HSE06 run on Hf₂CuGe₂ in C2/m, monoclinic finished: calculated band gap = 0.0 eV
r²SCAN run on Cu₂GeS₃ in Imm2, orthorhombic, Br substituting for S (Br_S) (next to 2 Cu and 2 Ge), on 1 of 15 sublattice sites finished: density of states N(E) averaged over approximately EF ± 0.4 eV = 0.187 states/eV per atom
r²SCAN run on IrPt₃Ge₄ in Pm, monoclinic, neutral missing Pt atom (v_Pt) (site 2 of 3), 32-atom supercell, referenced to the pure elements finished: formation energy = 1.4 eV
optPBE-vdW run on Ti₅Ir₆Zn(001) surface in Immm, orthorhombic, 12.3-Å-thick slab finished: density of states N(E) averaged over approximately EF ± 0.2 eV = 0.825 states/eV per atom
PET-OMat-S (machine-learned potential) run on MoNi₂ in P6/mmm, hexagonal finished: elastic constant C44 = 48.34 GPa, νH = 0.335, longitudinal sound velocity vl (polycrystalline) = 5.965 km s⁻¹, transverse sound velocity vt of the polycrystalline aggregate = 2.971 km s⁻¹, ΘD (elastic) = 430.1 K
LDA run on HfSnTe₂ in P4mm, tetragonal (remark: doubtful: it includes the strain energy of another functional's geometry) finished: alloy formation enthalpy from the P4/nmm parent compounds HfTe and SnTe = 181.6 meV atom⁻¹
PBEsol run on HfZrSn in P31m finished: density of states N(E) averaged over approximately EF ± 0.4 eV = 0.603 states/eV per atom
HSE06 run on InGa₄NAs₄ in Cm, monoclinic, neutral Ga antisite on the As site (Ga_As) (site 2 of 4), 30-atom supercell, referenced to the pure elements (remark: doubtful: it includes the strain energy of another functional's geometry) finished: formation energy = 1.7 eV
HSE06 run on La₅SiTe₄(001) surface in I4/m, tetragonal, 12.7-Å-thick slab finished: calculated band gap = 0.0 eV
SevenNet-l3i5 (machine-learned potential) run on HfZrNiGeSi in Cm, monoclinic finished: formation energy from the elements = -0.9 eV/atom
r²SCAN run on HfZrInAl in P4mm, tetragonal, Ge substituting for Al (Ge_Al), on 1 of 8 sublattice sites finished: cell parameter a = 3.058 Å, lattice parameter c = 8.646 Å, ⟨d⟩ from the doped site to its 12 NNs = 2.989 Å, relative change in volume per atom = -0.254 %
PET-OMAD-S (machine-learned potential) run on MgCu₅ in C2/m, monoclinic finished: softest optical mode frequency at q = 0 (negative if unstable) = 124.5 1/cm
r2SCAN+rVV10 run on ordered Mg₀.₅Cd₀.₅Se(010) surface in Cm, monoclinic, 10.6-Å-thick slab finished: CBM depth below vacuum = 3.8 eV
HSE06 run on Sc₄AgZn in P4/mmm, tetragonal, Al substituting for Zn (Al_Zn), on 1 of 4 sublattice sites finished: density of states N(E) averaged over approximately EF ± 0.4 eV = 0.942 states/eV per atom
PBEsol run on Ca₂RuSi₂ in C2/m, monoclinic, Ge substituting for Si (Ge_Si) (3-fold site), on 1 of 12 sublattice sites finished: density of states N(E) averaged over approximately EF ± 0.4 eV = 0.536 states/eV per atom
r²SCAN run on Mg2CuAl, (0001) film, about 13 Å thick (on the ordered crystal's own axes), with Cd for the outermost Mg finished: density of states N(E) averaged over approximately EF ± 0.2 eV = 0.344 states/eV per atom
HSE06 run on wolframite InTaO₄ in P2/c, monoclinic, Pt substituting for Ta (Pt_Ta), on 1 of 4 sublattice sites finished: energy of substitution = 10.4 eV
r²SCAN run on Ta2WN3 in P-6m2 finished: density of states N(E) averaged over approximately EF ± 0.2 eV = 0.355 states/eV per atom
r2SCAN+D3(BJ) run on RbNa₂TaSe₄ in I-42m, tetragonal finished: electron band mass = 1.04 mₑ
HSE06 run on LaPt₄Ga₆ in P-6m2, hexagonal finished: density of states N(E) averaged over approximately EF ± 0.4 eV = 0.307 states/eV per atom
WC run on SrScSb(100) surface in P4/nmm, tetragonal, 4.5-Å-thick slab finished: density of states N(E) averaged over approximately EF ± 0.2 eV = 1.289 states/eV per atom
r²SCAN run on SrPbGeSe₄ in Ama2, orthorhombic finished: formation energy from the elements = -1.0 eV/atom
HSE06 run on BaMnZnF₆ in P312, trigonal, neutral Xe in an interstitial position (Xeᵢ), supercell of 27 atoms finished: calculated largest eigenvalue gap in the neighborhood of the Fermi level = 4.887 eV, calculated energy gap between occupied and unoccupied states = 4.887 eV, net spin magnetisation per cell = 15 Bohr magnetons, highest spin magnetic moment among all atomic sites = 4.629 Bohr magnetons
HSE06+D3(BJ) run on WReS₄ in P-1, triclinic finished: calculated direct gap Eg,dir = 0.748 eV